Simulation summary

rev-vdW-DF2 run on S1 Se3 Te2 Zr3 [P3m1], Nb-on-Zr substitution (NbZr) (site 3 of 3), 1 out of 12 (remark: doubtful: it includes the strain energy of another functional's geometry) finished: substitutional energy = 2.29 eV
DFT-r2SCAN run on Co6 Nb5 Ta2 [R-3m] finished: lattice parameter along the a axis = 4.934 angstrom, c lattice constant = 26.07 angstrom, density = 10.70 g/cm³, ⟨d_NN⟩ = 2.542 angstrom, smallest interatomic separation = 2.410 angstrom
PBEsol+D3 run on Ge1 Mg1 O3, slab cut parallel to the (110) plane, ~8 Å thick finished: theoretical minimum direct band gap = 1.965 eV
HLE17 run on Br2 Co1 Rh1 Te2 [Pm] (remark: doubtful) finished: electron band mass = 0.96 m₀
DFT-PBEsol run on Au2 Ba1 Ga2(100) [I4/mmm], 6.8 Å thick finished: electronic density of states near the Fermi level (within about 0.2 eV) = 0.557 states/eV per atom
MACE-MPA-0 (machine-learned potential) run on Al3 Fe3 Mn2 [Immm] finished: average volume per atom = 11.7 A^3/atom
HISS run on hexagonal Gd2O3(11-20) [P-3m1], 7.4 Å thick finished: electron affinity χ = 1.17 eV; vs experiment: Gd2O3 (Ia-3): electron affinity 2.5 eV
HSE12 run on Hf1 Mg1 Sn2 [R-3m] finished: theoretical E_gap = 0.00 eV
DFT-r2SCAN run on breyite (CaSiO3) [P-1], Cu-on-Ca substitution (CuCa) (site 3 of 3), 1 out of 6 finished: substitutional energy = 6.83 eV
MACE-MPA-0 (machine-learned potential) run on In2SnTeO8 [Cmmm] finished: formation enthalpy = -1.57 eV per atom
DFT-r2SCAN run on Li1 Mo1 O4 Rb1 [Cc] finished: theoretical maximum bandgap in the neighbourhood of the Fermi energy = 5.042 eV, theoretical gap between the highest occupied and lowest unoccupied levels = 5.042 eV
DFT-HSE06 run on F5 Li1 Tl4 [I4/m], Cl-on-F substitution (ClF) (2-fold site), 1 out of 15 finished: theoretical maximum bandgap in the neighbourhood of the Fermi energy = 3.063 eV, theoretical gap between the highest occupied and lowest unoccupied levels = 3.063 eV
HISS run on GdCuO2 [R-3m], (11-20) surface, 7.2 Å film finished: theoretical E_gap = 3.78 eV
r2SCAN+rVV10 run on C1 Ge1 Si3 [R3m], Al-on-Si substitution (AlSi) (site 3 of 6), 1 out of 18 finished: electronic density of states near the Fermi level (within about 0.4 eV) = 0.114 states/eV per atom
DFT-PBEsol run on Cr1 Fe1 Nb1 Ta1(110) [P4mm], 6.5 Å thick finished: surface energy γ = 2.88 J/m2
DFT-PBEsol run on Fe5Co2Pt2Ni [P4mm], (110) surface, 5.7 Å film finished: surface energy γ = 2.57 J/m2
rVV10 run on Pd2 Te3 [R-3m], neutral antisite Te on the Pd sublattice (TePd), 35-atom simulation cell finished: electronic density of states near the Fermi level (within about 0.4 eV) = 0.542 states/eV per atom
DFT-r2SCAN run on Co2 Hf1 Si2 [I4/mmm], Fe-on-Si substitution (FeSi), 1 out of 10 finished: lattice parameter along the a axis = 3.699 angstrom, c lattice constant = 9.555 angstrom, average bond length at the dopant site (5 nearest neighbors) = 2.257 angstrom, relative change in volume per atom = 0.032 %
BLYP run on Co1 Ni4(001) [I4/m], 3.5 Å thick finished: magnetic moment = 0.88 Bohr magnetons per atom
optB88-vdW run on V4AuSiC2 [P-6m2], neutral V-on-Au antisite, 32-atom cell, from the pure elements (remark: doubtful: it includes the strain energy of another functional's geometry) finished: formation energy = 0.16 eV
DFT-r2SCAN run on ZrPd7As2 [Fmmm], Pt substituting for Pd (12-fold site), 1 in 21 finished: electronic density of states near the Fermi level (within about 0.4 eV) = 0.417 states/eV per atom
HSE06@PBE run on Mg1 S2 [R-3m] finished: theoretical E_gap = 2.04 eV
rev-vdW-DF2 run on Br2 Cl4 Lu1 Sc1 [C2] finished: average volume per atom = 28.5 A^3/atom
DFT-r2SCAN run on Co2 Ge1 La2 Pb3 Si2 [C2] finished: density = 8.733 g/cm³, ⟨d_NN⟩ = 2.516 angstrom, lattice parameter along the a axis = 6.484 angstrom, lattice constant b = 10.34 angstrom, c lattice constant = 6.505 angstrom, cell angle beta (conventional cell) = 92.18 deg